Calculated properties

## LuAlO3 [R32]
r2SCAN meta-GGA results
calculated density: 7.567 g/cm3
mean nearest-neighbour distance: 1.992 Å
cell parameter a: 5.253 Å
unit-cell parameter c: 13.77 Å
mean distance between the lutetium site and the 6 closest atoms: 2.216 Å
lab value: LuAlO3 (Pnma): density = 8.4 g/cm³ (298 K, Ce-activated)

## Pd [Fm-3m], -0.8% biaxial strain in the (110) plane
r2SCAN meta-GGA results
calculated density: 11.90 g/cm3
mean nearest-neighbour distance: 2.742 Å
smallest first-neighbour distance of palladium: 2.742 Å
first-shell Pd bond distance (max.): 2.793 Å
εzz (z normal to the (110) plane): 1.035 %
lab value: unstrained Pd (Fm-3m): density = 12 g/cm³ (at STP)

## monoclinic Na2AuCuSe2 [No. 12]
r2SCAN meta-GGA results
calculated density: 5.073 g/cm3
mean nearest-neighbour distance: 2.527 Å
cell parameter a: 14.04 Å
cell parameter along the b axis: 4.281 Å
unit-cell parameter c: 5.060 Å
interaxial angle β in the conventional cell: 90.68 degrees

## triclinic Na2PtI2Br4 [No. 2]
r²SCAN+D3(BJ) results
calculated density: 4.943 g/cm3
mean nearest-neighbour distance: 2.632 Å
cell parameter a: 7.142 Å
cell parameter along the b axis: 7.223 Å
unit-cell parameter c: 7.223 Å
mean I NN distance: 2.690 Å

## trigonal ZrNbAlC [No. 164]
r2SCAN meta-GGA results
calculated density: 5.813 g/cm3
mean nearest-neighbour distance: 2.403 Å
cell parameter a: 3.217 Å
unit-cell parameter c: 14.23 Å
minimum distance from Al to any other atom: 2.902 Å

## tetragonal calcium disulphide [No. 140]
r2SCAN meta-GGA results
calculated density: 2.745 g/cm3
mean nearest-neighbour distance: 2.381 Å
cell parameter a: 5.916 Å
unit-cell parameter c: 7.203 Å
mean distance between the calcium site and the 8 closest atoms: 2.951 Å

## cubic In3GaN4 [No. 215]
r2SCAN meta-GGA results
calculated density: 6.756 g/cm3
mean nearest-neighbour distance: 2.044 Å
cell parameter a: 4.871 Å
mean distance between the gallium site and the 4 closest atoms: 1.977 Å

## rhombohedral B2PBi [No. 160]
r2SCAN meta-GGA results
calculated density: 6.840 g/cm3
mean nearest-neighbour distance: 2.052 Å
cell parameter a: 3.543 Å
unit-cell parameter c: 17.53 Å
mean distance between the bismuth site and the 4 closest atoms: 2.288 Å

## In2CuAg [Pm]
DFT (PBEsol) results
calculated density: 8.774 g/cm3
mean nearest-neighbour distance: 2.758 Å
interaxial angle β in the conventional cell: 101.0 degrees
mean distance between the silver site and the 13 closest atoms: 2.932 Å

## orthorhombic PdAg2Ga [No. 69]
r2SCAN meta-GGA results
calculated density: 10.04 g/cm3
mean nearest-neighbour distance: 2.614 Å
cell parameter a: 7.894 Å
cell parameter along the b axis: 7.895 Å
unit-cell parameter c: 8.319 Å
average distance from the Ag site to its first coordination shell: 2.883 Å

## Ni5SiAs [P4/mmm]
r2SCAN meta-GGA results
calculated density: 8.128 g/cm3
mean nearest-neighbour distance: 2.368 Å
cell parameter a: 3.584 Å
unit-cell parameter c: 6.307 Å
mean distance between the silicon site and the 12 closest atoms: 2.465 Å

## monoclinic Na2PbGeTeSe3 [No. 8]
r2SCAN meta-GGA results
calculated density: 5.292 g/cm3
mean nearest-neighbour distance: 2.648 Å
cell parameter a: 7.644 Å
cell parameter along the b axis: 10.30 Å
unit-cell parameter c: 6.501 Å
interaxial angle β in the conventional cell: 122.1 degrees

## Ag4CuSi [P4/mmm]
r2SCAN meta-GGA results
calculated density: 8.047 g/cm3
mean nearest-neighbour distance: 2.593 Å
cell parameter a: 4.277 Å
unit-cell parameter c: 5.900 Å
mean distance between the silver site and the 10 closest atoms: 2.839 Å

## tetragonal HfV3N4 [No. 139]
r2SCAN meta-GGA results
calculated density: 8.470 g/cm3
mean nearest-neighbour distance: 2.085 Å
cell parameter a: 4.248 Å
unit-cell parameter c: 8.414 Å
mean distance between the vanadium site and the 6 closest atoms: 2.111 Å

## cubic IrRhZnAl [No. 216], -2.4% biaxial strain in the (110) plane
r2SCAN meta-GGA results
calculated density: 12.45 g/cm3
mean nearest-neighbour distance: 2.522 Å
smallest first-neighbour distance of aluminum: 2.520 Å
first-shell Al bond distance (max.): 2.603 Å
εzz (z normal to the (110) plane): 1.772 %

## tetragonal Zr2NiIn [No. 123]
DFT (PBEsol) results
calculated density: 8.002 g/cm3
mean nearest-neighbour distance: 2.818 Å
cell parameter a: 3.043 Å
unit-cell parameter c: 7.975 Å
mean distance between the nickel site and the 8 closest atoms: 2.743 Å

## trigonal WTaC2 [No. 164]
r2SCAN meta-GGA results
calculated density: 15.03 g/cm3
mean nearest-neighbour distance: 2.197 Å
cell parameter a: 3.128 Å
unit-cell parameter c: 15.21 Å
mean distance between the tungsten site and the 6 closest atoms: 2.190 Å

## cubic NbCo4Al [No. 216], -0.75% uniaxial strain along [001]
r2SCAN meta-GGA results
calculated density: 8.308 g/cm3
mean nearest-neighbour distance: 2.435 Å
smallest first-neighbour distance of cobalt: 2.296 Å
first-shell Co bond distance (max.): 2.354 Å
⟨ε⊥⟩: 0.262 %

## WCo2 [Fd-3m]
r2SCAN meta-GGA results
calculated density: 13.59 g/cm3
mean nearest-neighbour distance: 2.489 Å
cell parameter a: 6.656 Å
mean distance between the tungsten site and the 16 closest atoms: 2.790 Å

## rhombohedral Ca2Rh3Cu [No. 166]
r2SCAN meta-GGA results
calculated density: 7.267 g/cm3
mean nearest-neighbour distance: 2.749 Å
cell parameter a: 5.334 Å
unit-cell parameter c: 12.59 Å
mean distance between the copper site and the 6 closest atoms: 2.602 Å

## hexagonal CsZnP [No. 194]
r2SCAN meta-GGA results
calculated density: 4.481 g/cm3
mean nearest-neighbour distance: 2.830 Å
cell parameter a: 4.096 Å
unit-cell parameter c: 11.69 Å
mean distance between the cesium site and the 12 closest atoms: 3.760 Å

## Ti2TaAl3 [P-3m1]
r2SCAN meta-GGA results
calculated density: 6.085 g/cm3
mean nearest-neighbour distance: 2.669 Å
cell parameter a: 4.526 Å
unit-cell parameter c: 5.501 Å
mean distance between the tantalum site and the 14 closest atoms: 2.905 Å

## cubic magnesium hexafluorostannate [No. 225]
r2SCAN meta-GGA results
calculated density: 3.492 g/cm3
mean nearest-neighbour distance: 1.965 Å
cell parameter a: 7.878 Å
mean distance between the tin site and the 6 closest atoms: 1.964 Å

## cubic Hf2NbPt [No. 225]
r2SCAN meta-GGA results
calculated density: 14.62 g/cm3
mean nearest-neighbour distance: 2.876 Å
cell parameter a: 6.642 Å
mean distance between the niobium site and the 8 closest atoms: 2.876 Å

## monoclinic Si2STe2Se [No. 8]
r²SCAN+D3(BJ) results
calculated density: 3.743 g/cm3
mean nearest-neighbour distance: 2.292 Å
cell parameter a: 11.81 Å
cell parameter along the b axis: 5.991 Å
unit-cell parameter c: 6.118 Å
interaxial angle β in the conventional cell: 120.0 degrees

## monoclinic scandium monogermanide [No. 11]
r2SCAN meta-GGA results
calculated density: 5.122 g/cm3
mean nearest-neighbour distance: 2.687 Å
average distance between Ge and its 2 nearest neighbours: 2.612 Å

## rhombohedral Ga2Al3As4P [No. 160]
r2SCAN meta-GGA results
calculated density: 4.096 g/cm3
mean nearest-neighbour distance: 2.429 Å
cell parameter a: 3.983 Å
unit-cell parameter c: 48.77 Å
mean distance between the phosphorus site and the 4 closest atoms: 2.406 Å

## La2InS4Cl [C2/m]
r2SCAN meta-GGA results
calculated density: 4.880 g/cm3
mean nearest-neighbour distance: 2.742 Å
cell parameter a: 12.36 Å
cell parameter along the b axis: 4.049 Å
unit-cell parameter c: 8.191 Å
interaxial angle β in the conventional cell: 112.5 degrees

## rhombohedral MgZn2Ga2O6 [No. 160]
r2SCAN meta-GGA results
calculated density: 5.338 g/cm3
mean nearest-neighbour distance: 1.948 Å
cell parameter a: 3.191 Å
unit-cell parameter c: 41.32 Å
average distance from the Ga site to its first coordination shell: 1.997 Å

## Mg2AgZn2Hg [C2/m]
r2SCAN meta-GGA results
calculated density: 7.425 g/cm3
mean nearest-neighbour distance: 2.783 Å
cell parameter a: 9.264 Å
cell parameter along the b axis: 5.178 Å
unit-cell parameter c: 5.573 Å
interaxial angle β in the conventional cell: 125.3 degrees

## tetragonal ZrTiRu [No. 107]
r2SCAN meta-GGA results
calculated density: 7.775 g/cm3
mean nearest-neighbour distance: 2.713 Å
cell parameter a: 3.176 Å
unit-cell parameter c: 10.17 Å
mean distance between the titanium site and the 13 closest atoms: 2.953 Å

## tetragonal Mg3Y2Hf [No. 123]
DFT (PBEsol) results
calculated density: 4.866 g/cm3
mean nearest-neighbour distance: 3.130 Å
cell parameter a: 3.585 Å
unit-cell parameter c: 11.40 Å
mean distance between the hafnium site and the 8 closest atoms: 3.033 Å